Within HSE, CuGa2Sc2(010) in C2/m (8.2 Å thick film) is found to have a calculated band gap of 0.00 eV.

Ga2O7V2(010) in C2/m (12.8 Å thick film) was studied in r²SCAN, where its net moment equals 0.18 μB/atom.

AgAl7Ca2 in P4mm was studied in PBEsol+D3(BJ), where its density of states within about 0.4 eV of the Fermi level equals 0.267 states/eV per atom.

Within r²SCAN, neutral lanthanum on the zirconium site in CrLaN4Zr2 in P21/m (supercell size: 32 atoms) is found to have a density of states within about 0.4 eV of the Fermi level of 0.421 states/eV per atom, a spin polarisation near the Fermi level of -5.84 % and a net spin moment of the cell of 8.153 μB.

C2MnSc2 in C2/m was studied in GGA-PBEsol, where its lowest optical phonon at the zone centre (negative if imaginary) equals 168.1 cm⁻¹.

Within r²SCAN, a substitutional phosphorus impurity at the tellurium site in CdHgSeTe in Pmc21 (dopant: P, 12.5%) is found to have a lattice constant a of 4.434 Å, a lattice constant b of 7.734 Å, a lattice constant c of 7.344 Å, a mean distance from the doped site to its 4 nearest neighbours of 2.491 Å and a change in volume per atom of -2.241 %.

A neutral P vacancy (site 5 of 5) in In2Ga6P7As in Cm (32-atom cell) was studied in HSE, where its calculated widest gap near the Fermi level equals 0.425 eV and its calculated gap between filled and empty levels equals 0.000 eV.

Within HSE, AsS5Sc6(010) in C2/m (16.5 Å thick film) is found to have a calculated band gap of 0.00 eV.